Calculated properties

With r²SCAN, we obtain for the C54 TiSi2(001) / 11.9 Cl atoms per nm² / C54 TiSi2(001) junction (listed from the bottom up, close-packed rows parallel, with a the shortest axis and c the longest) (remark: this method missed its lab check; an idealized interface; a lower structure may exist) a work of separation (at the weakest cut) of 0.26 J/m².

Calculations on a Ge dangling bond (backed by three O) near the interface of GeO2 on Ge(001) (3.7 Å into the amorphous GeO2 from interface 2, total charge 0, reaction: Ge• + HCl → Ge-Cl + H) with HISS (remark: one path at one site in one model; the released atom ends up bonded, not free; an end point may not be fully relaxed; more than one step, with one saddle converged; the path dips below its start; not checked against measurements) yield a forward barrier of 1.42 eV.

Calculations on Al(Me-amd)Cl$_{2}$ adsorption on the Al/Co-terminated (110) surface of CoAl (Me-amd: N,N'-dimethylacetamidinate) with rev-vdW-DF2 (remark: this method missed its lab check on binding energies) yield a harmonic free energy of adsorption at 10 Pa (200 °C) of -0.40 eV, a harmonic free energy of adsorption at 10 Pa (300 °C) of -0.06 eV and a harmonic free energy of adsorption at 10 Pa (400 °C) of 0.27 eV.

Calculations on the polar Pca2₁ phase of HfO$_{2}$ with 3.12 cat.% Ca and compensating vacancies on 1.56% of O sites ((001) film, equibiaxial strain +1%, one SQS realization, cell contents Hf$_{31}$CaO$_{63}$) with r²SCAN (remark: not checked against measurements) yield a mean static permittivity (at fixed strain) of 22.7, a static permittivity normal to the film (at fixed strain) of 23.5, a mean optical permittivity of 4.64, a static permittivity along the long axis a (at fixed strain) of 19.9, a static permittivity along b (at fixed strain) of 24.7 and a static permittivity along the polar axis c (at fixed strain) of 23.5.

With HSE06 (partly with r2SCAN force constants) + T-matrix and Boltzmann transport, we obtain for Sn at the C position in 3C-SiC in F$\bar{4}$3m (neutral defects at 1e20 cm⁻³) (remark: the same calculation in r2SCAN missed its lab check) a mean phonon-defect scattering rate (2 THz) of 1.9 ns⁻¹, a mean phonon-defect scattering rate (3 THz) of 31 ns⁻¹, a mean phonon-defect scattering rate (4 THz) of 770 ns⁻¹, a mean phonon-defect scattering rate (6 THz) of 70 ns⁻¹, a mean phonon-defect scattering rate (8 THz) of 140 ns⁻¹ and a mean phonon-defect scattering rate (12 THz) of 120 ns⁻¹.

With ωB97M-V//ωB97X-D3(BJ), we obtain for gaseous MoF4(NCO) (name: tetrafluoro(isocyanato)molybdenum) (remark: not checked against measurements) an adiabatic ionization energy of 9.50 eV.

Calculations on the gas-phase reaction MoO2Br2 + Si(OCH3)(OSiH3)3 → MoO2(CH3O)Br + SiBr(OSiH3)3 (second reactant: a molecular model of a methoxy group; surface modeled: silica) with ωB97M-V//ωB97X-D3(BJ) (remark: not checked against measurements; part of the path wasn't followed, so the barrier may be higher) yield a transition-state enthalpy at 298 K (relative to the separated reactants, singlet path) of 62.7 kJ/mol.

Calculations on a surface O atom (bonded to 5 Mg, and to Ga of the adsorbate; 0.2 Å above the adsorbate-free surface's top heavy atom) beside intact adsorbed GaMe3 on clean MgO(100) slab (coverage 0.71 × 10¹⁴ cm⁻²) with r2SCAN ΔSCF on r2SCAN+rVV10 geometries (remark: its lab check passed, but had no case like this) yield a core-level O 1s binding energy (from the vacuum level of the adsorbate-free surface, calibrated to one measured line) of 534.43 eV, a core-level O 1s binding-energy shift (relative to the substrate's own line) of 0.56 eV, an initial-state part of the O 1s shift (relative to the substrate's own line) of 0.90 eV and a final-state (screening) part of the O 1s shift (relative to the substrate's own line) of -0.34 eV.

Calculations on the aqueous cleavage of the Si-Si bond of SiH2(OH)-SiH2BH3⁻ (a cluster model of boron-doped silicon) by F⁻ (1 M etchant, 3 more waters treated explicitly, associative channel) with DLPNO-CCSD(T)/CBS//B3LYP-D4 plus ωB97M-V/SMD solvation (remark: this method missed its lab check; continuum solvation is poor at so high a charge) yield a Gibbs energy barrier at 25 °C (largest rise from the reactants or any minimum reached first) of 130.6 kJ/mol and a log10 of the Eyring rate per bond in s⁻¹ (25 °C, 1 mol/L of etchant) of -10.1.

Calculations on the mean line of the regular Al atoms inside the amorphous Al2O3 in a stack of all-amorphous HfO$_{2}$-on-Al$_{2}$O$_{3}$ stack with PBEsol ΔSCF on HSE06 geometries (remark: one small model of the interface) yield a core-level Al 2p binding energy (from the valence band maximum of amorphous HfO2, calibrated to one measured line) of 72.93 eV.

Calculations on *SiCl$_{3}$OH → *SiCl$_{2}$OH + *Cl on t-MoSi$_{2}$(112) (tetragonal phase, Si-terminated) with optB88-vdW//rev-vdW-DF2 (remark: not checked against measurements) yield a reaction energy (each species adsorbed separately) of -1.13 eV.

With r2SCAN+rVV10, we obtain for the reaction [C6H7N]* + MoO2Cl2 → [C6H7N]·MoO2Cl2 at a full inhibitor layer of aniline (bound by aniline → aniline*; 0.9 per nm²) on amorphous Al2O3 with 7.2 F per nm² (1.11 nm² cell) (remark: not checked against measurements; one patch of a glass that a learned potential made; the slab has a lower form) a transition-state energy (relative to the separated reactants) of 0.43 eV, an activation barrier (from the adsorbed state) of 1.45 eV, a reaction energy (from the separated reactants to the adsorbed products) of 0.42 eV and a reaction energy (from the separated reactants to the separated products) of 1.42 eV.

With HSE06 on r2SCAN geometries, we obtain for an O atom (bonded to 1 In, 1 Ga and 2 Zn; 3.79 Å from the defect) at an O vacancy holding two H (charge +2; as one H on metal and a hydroxyl; the missing O was bonded to 2 In, 1 Ga and 1 Zn; nearest metals Zn at 2.0 Å, Ga at 2.1 Å, In at 2.6 Å, In at 2.7 Å and Ga at 3.3 Å) in amorphous InGaZnO4 of low density (4.75 g/cm³) (remark: such values missed their lab check; a learned potential made the glass) a quadrupole coupling C_Q of ¹⁷O of -2.70 MHz.

Calculations on CH$_{3}$F_ads on tungsten (110) with RPBE//rev-vdW-DF2 (remark: the same calculation in rev-vdW-DF2 missed its lab check) yield an adsorption energy (negative if bound) of 0.09 eV and a formation energy (against CH4(g), HF(g) and H2(g)) of 1.30 eV.

With CCSD(T)//ωB97X-D3(BJ), we obtain for dissociative electron attachment to gas-phase IrCl2Br2 yielding IrClBr2⁻ + Cl (remark: not checked against measurements; a ground state's spin is unsure) a thermochemical threshold energy at 0 K of -1.27 eV.

With r2SCAN + Boltzmann transport, we obtain for Ta$_{2}$AlC MAX phase (remark: this method missed its lab check) a phonon-limited resistivity at 373 K (along a) of 13.0 μΩ cm, a phonon-limited resistivity at 373 K (along c) of 68.8 μΩ cm and a phonon-limited resistivity at 373 K (averaged over directions) of 17.8 μΩ cm.

Calculations on the reaction O-H* + SiHCl3 → O-SiHCl2* + HCl on a-Si$_{2}$N$_{2}$O surface with 1.7 NH$_{2}$ nm⁻², 3.4 OH nm⁻² and 3.4 NH nm⁻² (1.18 nm² supercell, gas pressure 10 Pa) with transition-state theory on HSE06-D3(BJ)//r2SCAN+rVV10 (remark: r2SCAN+rVV10 missed its lab check on sticking probabilities; includes a surface proton's move; its edge-sharing tetrahedra may be unusually reactive; one patch of a glass that a learned potential made; the adsorbed by-product has given its proton to another atom; the slab has a lower form) yield a log10 of the net rate per site in s⁻¹, ignoring competing reactions (150 °C) of 2.6, a log10 of the net rate per site in s⁻¹, ignoring competing reactions (250 °C) of 1.8, a log10 of the net rate per site in s⁻¹, ignoring competing reactions (350 °C) of 1.2 and a log10 of the net rate per site in s⁻¹, ignoring competing reactions (450 °C) of 0.9.

With transition-state theory on r2SCAN+rVV10, we obtain for the reaction Ru(EtCp)2 → C14H17Ru* + H* (by C-H scission; Ru(EtCp)2 = bis(ethylcyclopentadienyl)ruthenium) at a full inhibitor layer of 1,2-ethanedithiol (bound by ethanedithiol → C2H5S2* + ½ H2; 3.2 per nm²) on pristine Ru(0001) (1.57 nm² supercell, gas pressure 10 Pa) (remark: not checked against measurements; the inhibitors move aside, over an unknown barrier; with estimated vibrations) a Arrhenius activation energy of the reaction from the adsorbed state (250 °C) of 0.90 eV, a log10 of the prefactor of the reaction from the adsorbed state in s⁻¹ (250 °C) of 12.8, a log10 of the rate constant of the reaction from the adsorbed state in s⁻¹ (250 °C) of 4.2 and a log10 of the reaction probability per collision (250 °C) of -7.5.

Calculations on an ordered monolayer of the phosphonic acid C12H27O3P (R-PO(OH)2 → RPO3H* + ½ H2, R = dodecyl) on unmodified TiN (100) surface (3.2 × 10¹⁴ molecules/cm², 2 per cell) with optB88-vdW on rev-vdW-DF2 geometries (remark: not checked against measurements; noisy by about 0.05 eV) yield a work function of the uncoated surface of 3.19 eV.

With B3LYP-D4/C-PCM, we obtain for the first transition state in the aqueous cleavage of the Si-O bond of Si(OH)2-O in the ring Si(OH)2O(SiH2O)3 (a cluster model of SiO2) by water (3 further explicit waters, in pure water, associative path; at this point: Si-O forms) a Si-O distance (bond to the leaving group) of 1.639 Å, a magnitude of the imaginary frequency of 97 cm-1, a Si-O distance (forming bond) of 2.244 Å and an angle between the forming bond and the bond to the leaving group of 80 degrees.

Calculations on a bilayer of MoSSe (Se-Mo-S from the bottom) on MoSSe (S-Mo-Se from the bottom) in AbA AcA stacking (bottom-up stacking notation, uppercase anions) with rev-vdW-DF2 (remark: not checked against measurements; sensitive to the choice of valence shells) yield an energy relative to AbA BaB stacking of 71.52 meV per unit cell and an interlayer spacing between the facing atomic planes of 3.762 Å.

Calculations on a freestanding nanowire (growth direction [100], diameter 0.87 nm) of cubic Au in Fm$\bar{3}$m (14 atoms per period) with RPBE on rescaled r2SCAN geometries (remark: partly reconstructed from the ideal cut) yield a density of states at the Fermi level of 0.395 states/(eV atom).

Calculations on near-interface Ge dangling bond (back bonds: 2 Ge, 1 O) in SiO$_{2}$ on Ge(001) (0.6 Å into the Ge from interface 1, total charge 0, reaction: Ge• + H2O → Ge-OH + H) with r²SCAN (remark: one path at one site in one model; the bonds that change differ from those named; the released atom ends up bonded, not free; the reactants have a lower arrangement; only H's modes are counted; not checked against measurements) yield a zero-point correction to the forward barrier (with hydrogen) of -0.207 eV, a zero-point correction to the forward barrier (with deuterium) of -0.147 eV, a zero-point correction to the reverse barrier (with hydrogen) of -0.084 eV, a zero-point correction to the reverse barrier (with deuterium) of -0.059 eV, a zero-point correction to the reaction energy (with hydrogen) of -0.123 eV and a zero-point correction to the reaction energy (with deuterium) of -0.087 eV.

Calculations on a pair of neutral Al and Te atoms in vacuum (lowest-lying electronic state obtained) with scalar-relativistic r2SCAN yield an energy of the next electron configuration found above the lowest (0.4 Å apart) of 0.07 eV, an energy of the next electron configuration found above the lowest (0.45 Å apart) of 0.02 eV, an energy of the next electron configuration found above the lowest (0.5 Å apart) of 0.90 eV and an energy of the next electron configuration found above the lowest (0.6 Å apart) of 0.79 eV.

With transition-state theory on r2SCAN+rVV10, we obtain for the reaction aniline → C6H6N* + H* (by C-H scission) on pristine Cu(100) (1.01 nm² supercell, gas pressure 10 Pa) (remark: this method missed its lab check on sticking probabilities; with estimated vibrations) a log10 of the prefactor of the reaction from the adsorbed state in s⁻¹ (250 °C) of 12.9 and a log10 of the rate constant of the reaction from the adsorbed state in s⁻¹ (250 °C) of 0.6.

Calculations on substitutional Y on the Al site at the 180° domain wall lying in the (10$\bar{1}$0) plane of wurtzite AlN (defect of charge 0 at the zigzag IDB*, one per 93 Å² of wall, crystal biaxially strained by +2% in the basal plane) with HSE06 on r2SCAN+rVV10 geometries (remark: not checked against measurements) yield a binding energy to the wall (positive if they attract) of 0.155 eV and a size of its energy difference between the two domains of 0.000 eV.

Calculations on the band of the bend of GeH bonded to Ge and two Si (2 modes per cell) at the reacting site after the step GeH4(g) → GeH3* + H* (at the two atoms of one dimer (bare Ge and bare Ge)) on otherwise H-terminated Si(001)-2×1 (slab model with a cell area of 2.4 nm²) with PBEsol (remark: not checked against measurements; the product may have lower forms) yield an infrared intensity (per cell, field normal to the surface) of 0.4 km/mol.

With r2SCAN + transition-state theory, we obtain for hydrogen-occupied oxygen vacancy (one H) in a-In-Ga-Zn-O, metal atomic ratio In:Ga:Zn = 3:1:2 (average over sites) (remark: a learned potential made the glass; not checked against measurements; in r2SCAN it would probably ionise first at some sites) a log10 of the lowest-barrier hop's rate per second (charge +1, from H on metal to a hydroxyl, at 100 °C) of -2.3, a log10 of the lowest-barrier hop's rate per second (charge +1, from H on metal to a hydroxyl, at 250 °C) of 2.1 and a log10 of the lowest-barrier hop's rate per second (charge +1, from H on metal to a hydroxyl, at 400 °C) of 4.7.

With r²SCAN, we obtain for an In atom (bonded to 5 O and 1 H; to 6 O without the defect; 2.17 Å from the defect) at an O vacancy holding two H (charge 0; as two H on metals; the missing O was bonded to 3 In and 1 Ga; nearest metals Ga at 1.9 Å, In at 2.2 Å, In at 2.3 Å, In at 2.5 Å and In at 3.4 Å) in amorphous oxide of In and Ga in the atomic ratio 2:1 (remark: such values missed their lab check, which had only other elements; a learned potential made the glass) a quadrupole coupling C_Q of ¹¹⁵In of -222 MHz and a field-gradient asymmetry η of 0.30.

Calculations on one Pb atom on suspended single-layer 1H-MoS$_{2}$ with two vertically aligned S vacancies, one per face with HSE06+rVV10 on r2SCAN+rVV10 geometries (remark: the same calculation in r2SCAN+rVV10 missed its lab check) yield a binding energy (at its deepest site, against the free atom, positive if bound) of 3.40 eV, an energy relative to the free atom (at the transition state for passing through) of 0.50 eV, an energy relative to an adatom on the pristine sheet (at its deepest site) of -2.29 eV and an energy relative to an adatom on the pristine sheet (at the transition state for passing through) of 1.61 eV.

With RPBE on rescaled r2SCAN geometries, we obtain for a self-supporting film (orientation (111), thickness 0.61 nm) of cubic CoSi$_{2}$ in Fm$\bar{3}$m ([1$\bar{2}$1] transport at 300 K, 6 atomic layers, two Si-terminated surfaces with an as-cut outer Si–Co interlayer distance of 0.77 Å) (remark: not checked against measurements) a ballistic conductance per width (Fermi level shifted by -0.2 eV) of 9.70 G₀/nm, a ballistic conductance per width (Fermi level shifted by -0.1 eV) of 8.93 G₀/nm, a ballistic conductance per width (Fermi level shifted by +0.1 eV) of 7.09 G₀/nm and a ballistic conductance per width (Fermi level shifted by +0.2 eV) of 6.10 G₀/nm.

With ωB97M-V/C-PCM//B3LYP-D4, we obtain for Si–O bond cleavage in Si(OH)$_{3}$-OAl(OH)$_{2}$(H$_{2}$O) (aluminum silicate cluster model) by OH⁻ in aqueous solution (3 extra explicit H2O, [etchant] = 1 M, associative alternative to the lowest pathway found) (remark: this method missed its lab check; the metal has fewer neighbors than in many solids, so may react far more easily than its film; the metal may hold too few waters; forms with a further bridge, which can be much lower, were left out) a Gibbs energy barrier at 25 °C (largest rise from the reactants or any minimum reached first) of 122.4 kJ/mol.